| Crystal | System | Functional | Remark | D(0 K) [eV] |
|---|---|---|---|---|
| OH⁻ loss from V(OH)₃⁻ to form V(OH)₂ in the gas phase | - | ωB97M-V//ωB97X-D3(BJ) | not checked against measurements | 3.06 |
| gas-phase dissociation Co(NH2)(chd)⁺ → Co(NH2)⁺ + chd | chd: 1,3-cyclohexadiene | ωB97M-V//ωB97X-D3(BJ) | not checked against measurements; a ground state's spin is unsure | 2.58 |
| splitting of the free NCl⁺ molecular ion into a singly charged nitrogen cation and a neutral chlorine atom | - | ωB97M-V//ωB97X-D3(BJ) | not checked against measurements | 6.55 |
| gas-phase dissociation i-C3F7CN⁻ (much stretched) → CF3CFCN⁻ + CF3 | parent molecule: heptafluoroisobutyronitrile | ωB97M-V//ωB97X-D3(BJ) | not checked against measurements | 2.05 |
| gas-phase dissociation AlMe2(acac)⁻ → AlMe2⁻ + acac | acac: acetylacetonato | ωB97M-V//ωB97X-D3(BJ) | not checked against measurements | 5.71 |
| the gas-phase dissociation CoBr(CO)3⁺ → CoBr(CO)2⁺ + CO | - | ωB97M-V//ωB97X-D3(BJ) | not checked against measurements; far from the other functionals; a ground state's spin is unsure | 0.87 |
| gas-phase dissociation nacnac⁺ (rearranged) → CH3NCCHC(CH3)NCH3⁺ + CH3 | parent molecule: the neutral radical of the N,N'-dimethyl-2,4-pentanediiminato ligand | ωB97M-V//ωB97X-D3(BJ) | not checked against measurements | 4.60 |
| AlBr⁺ + O dissociation pathway of isolated AlOBr⁺ | - | ωB97M-V//ωB97X-D3(BJ) | not checked against measurements | 3.59 |
| gas-phase dissociation AuMe(C2H4)⁺ → AuMe⁺ + C2H4 | - | ωB97M-V//ωB97X-D3(BJ) | not checked against measurements | 1.95 |
| fragmentation of gas-phase ZrCl(OH)₂⁺ to OH⁺ and neutral ZrCl(OH) | - | ωB97M-V//ωB97X-D3(BJ) | not checked against measurements; a ground state's spin is unsure | 11.82 |
| neutral loss of H from rearranged gaseous NiHBr⁺ yielding the fragment ion NiBr⁺ | - | ωB97M-V//ωB97X-D3(BJ) | not checked against measurements; a ground state's spin is unsure | 3.12 |
| GeCl₂I⁻(g) → GeClI(g) + Cl⁻(g) | - | ωB97M-V//ωB97X-D3(BJ) | not checked against measurements | 2.33 |
| RhBr₃⁻(g) → RhBr₂⁻(g) + Br(g) | - | ωB97M-V//ωB97X-D3(BJ) | not checked against measurements; a ground state's spin is unsure | 2.22 |
| MoCl₄(NH₂)⁻(g) → MoCl₃(NH₂)(g) + Cl⁻(g) | - | ωB97M-V//ωB97X-D3(BJ) | not checked against measurements | 2.68 |
| the gas-phase dissociation MoCl5(NHMe2)⁻ → MoCl5⁻ + HNMe2 | - | ωB97M-V//ωB97X-D3(BJ) | not checked against measurements; far from the other functionals | 0.91 |
| CCl₃I⁻(g) → CCl₃(g) + I⁻(g) | - | ωB97M-V//ωB97X-D3(BJ) | not checked against measurements | 0.36 |
| gas-phase dissociation Ge(CH2SiMe3)Cl3⁺ → Ge(CH2SiMe3)Cl2⁺ + Cl | - | ωB97M-V//ωB97X-D3(BJ) | not checked against measurements | 1.58 |
| gas-phase dissociation TiCp2Cl⁺ → TiCpCl + Cp⁺ | - | ωB97M-V//ωB97X-D3(BJ) | not checked against measurements | 4.98 |
| gas-phase dissociation GeMe(OH)2⁺ → GeMe(OH) + OH⁺ | - | ωB97M-V//ωB97X-D3(BJ) | not checked against measurements | 8.73 |
| the gas-phase dissociation GeH2(vinyl)⁺ → GeH(vinyl) + H⁺ | - | ωB97M-V//ωB97X-D3(BJ) | not checked against measurements | 8.62 |
| gas-phase dissociation EtCHO⁺ → CH3CHCHO⁺ + H | parent molecule: propanal | ωB97M-V//ωB97X-D3(BJ) | not checked against measurements | 2.60 |
| gas-phase dissociation SnMe3(SiH3)⁺ → SnMe2(SiH3)⁺ + CH3 | - | ωB97M-V//ωB97X-D3(BJ) | not checked against measurements | 0.94 |
| gas-phase dissociation InMe2(NSi2H6)⁻ → InMe2⁻ + NSi2H6 | - | ωB97M-V//ωB97X-D3(BJ) | not checked against measurements | 3.32 |
| gas-phase dissociation AlCl2(OiPr)⁻ → AlCl(OiPr) + Cl⁻ | - | ωB97M-V//ωB97X-D3(BJ) | not checked against measurements | 2.36 |